{"compound": "Al3InGa2P3As3", "space_group": "Cm", "system": "silicon at the phosphorus position (site 1 of 2), sublattice concentration 1/9", "method": "PET-OMAD-S+D3(BJ) (machine-learned potential)", "substitution energy E_sub [eV]": 1.61}
{"compound": "CrSi2-type tantalum digermanide(0001) slab", "system": "11.4 Å slab", "method": "vdW-DF-cx", "work function Φ [eV]": 4.50}
{"compound": "Ti2Te2P", "space_group": "R-3m", "method": "rev-vdW-DF2", "E_f [eV/atom]": -0.95}
{"compound": "InAl2P2As", "space_group": "P3m1", "method": "HSE06", "theoretical maximum gap around the Fermi energy [eV]": 1.429, "theoretical energy separation between the highest filled and lowest empty states [eV]": 1.429}
{"compound": "BaSrZrTiO6", "space_group": "I-4", "method": "PBE", "remark": "doubtful: it includes the strain energy of another functional's geometry", "E_f [eV/atom]": -3.17}
{"compound": "FeNiTlTeS", "space_group": "C222_1", "method": "PBEsol", "remark": "not the ground state", "atomic volume [A^3/atom]": 20.3}
{"compound": "Cs2RbSn3I9", "space_group": "P-3m1", "method": "PBE", "E_f [eV/atom]": -1.06}
{"compound": "TiMo(0 1 0) slab", "space_group": "Cmmm", "system": "11.5 Å slab", "method": "LDA", "work function Φ [eV]": 4.88}
{"compound": "L12 Ni3Fe", "space_group": "Pm-3m", "system": "neutral vacant iron site, 32-atom supercell", "method": "LDA", "remark": "doubtful", "N(E) within ~0.4 eV of EF [states/eV per atom]": 0.966}
{"compound": "CoCu", "space_group": "P2/m", "method": "MACE-MPA-0 (machine-learned potential)", "atomic volume [A^3/atom]": 11.4}
{"compound": "Zr3CN2", "space_group": "P-3m1", "method": "LDA", "N(E) within ~0.4 eV of EF [states/eV per atom]": 0.267}
{"compound": "SrHgPBr", "space_group": "Pmm2", "method": "PBE", "length of lattice vector a [Å]": 4.538, "b [Å]": 6.099, "lattice parameter c [Å]": 4.615}
{"compound": "L10 NiPt", "space_group": "P4/mmm", "system": "(110) surface, 17.1 Å film", "method": "rev-vdW-DF2", "work function Φ [eV]": 5.59}
{"compound": "CuAu-ordered GaAlAs2", "space_group": "P-4m2", "method": "r2SCAN+D3(BJ)-ATM", "incompressibility [GPa]": 76}
{"compound": "α-MoO3", "space_group": "Pnma", "system": "sheet, 1 layer", "method": "PBE", "electron affinity (EA) [eV]": 6.77, "experimental value": "MoO3 (Pnma): electron affinity 6.4 eV"}
{"compound": "HgCd", "space_group": "R-3m", "method": "PBE", "length of lattice vector a [Å]": 3.551, "lattice parameter c [Å]": 13.67, "mass density [g/cm³]": 10.45, "mean NN distance [Å]": 3.064, "separation of the closest pair of atoms [Å]": 3.064}
{"compound": "NaLiNb2N4", "space_group": "P2/m", "method": "SCAN", "theoretical band-gap energy [eV]": 1.36}
{"compound": "titanium monosilicide(0 1 0) slab", "space_group": "Cmmm", "system": "6.3 Å slab", "method": "PBE", "work function Φ [eV]": 3.56}
{"compound": "CsTlP2S6(1 0 0) slab", "space_group": "Imm2", "system": "10.6 Å slab", "method": "MACE-MPA-0 (machine-learned potential)", "E_surf [J/m2]": 0.08}
{"compound": "CoPd(0 0 1) slab", "space_group": "C2/m", "system": "4.4 Å slab", "method": "PBEsol", "N(E) within ~0.2 eV of EF [states/eV per atom]": 1.253, "near-EF spin polarization [%]": -77.13, "maximum spin magnetic moment on a single atom [Bohr magnetons]": 2.057}
{"compound": "β-silicon nitride(0001) slab", "space_group": "P6_3/m", "system": "7.3 Å slab", "method": "HSEsol", "theoretical smallest direct gap [eV]": 3.148, "experimental value": "bulk Si3N4 (γ, spinel, Fd-3m): band gap 5.05 eV (direct)"}
{"compound": "MoCoSi", "space_group": "F-43m", "system": "lead at the molybdenum position, sublattice concentration 1/8", "method": "PBEsol", "length of lattice vector a [Å]": 5.539, "mean distance between the dopant and its 4 nearest neighbours [Å]": 2.539, "ΔV/V (per-atom volumes) [%]": 2.874}
{"compound": "platinum disulfide", "space_group": "P-3m1", "system": "two-dimensional structure, 1-layer-thick film", "method": "PBE+D3(BJ)", "ionisation energy [eV]": 6.34}
{"compound": "InGa4As5", "space_group": "Imm2", "method": "LDA", "remark": "without LO-TO splitting", "ω_max(Γ) [cm^-1]": 270}
{"compound": "AlBN2(0 1 0) slab", "space_group": "Cm", "system": "4.1 Å slab", "method": "PBE", "electron affinity (EA) [eV]": 3.57}
{"compound": "cristobalite-type boron arsenate", "method": "PBE0@PBE", "theoretical maximum gap around the Fermi energy [eV]": 7.287, "theoretical energy separation between the highest filled and lowest empty states [eV]": 7.287}
{"compound": "w-boron nitride(10-10) slab", "system": "6.6 Å slab", "method": "PBE", "electron affinity (EA) [eV]": 1.31, "experimental value": "BN (cubic, F-43m): electron affinity -0.3 eV"}
{"compound": "GaVC2", "space_group": "R3m", "system": "neutral vacant carbon site (next to 3 Ga and 1 V), 28-atom supercell", "method": "PBE+rVV10L", "remark": "doubtful: the moment doesn't fit the electron count, so bands are partly filled on this k-mesh", "M_tot per cell [Bohr magnetons]": 1.556, "maximum spin magnetic moment on a single atom [Bohr magnetons]": 0.979}
{"compound": "SnSSe", "space_group": "P-3m1", "system": "two-dimensional structure, N = 2 layers", "method": "PBE+D3(BJ)", "remark": "doubtful", "electron affinity (EA) [eV]": 5.54}
{"compound": "beta-lithium phosphate", "system": "magnesium at the lithium position (site 1 of 2), sublattice concentration 1/12", "method": "PET-OMat-S (machine-learned potential)", "substitution energy E_sub [eV]": 1.26}
{"compound": "La2PtZnGe2", "space_group": "P-6m2", "system": "neutral vacant platinum site, vs. pure elements, 24 atoms/cell", "method": "PET-OMAD-S (machine-learned potential)", "defect formation enthalpy ΔHf [eV]": 2.37}
{"compound": "CoAg(11-20) slab", "space_group": "P-6m2", "system": "8.1 Å slab", "method": "PBE", "remark": "doubtful", "N(E) within ~0.2 eV of EF [states/eV per atom]": 1.125}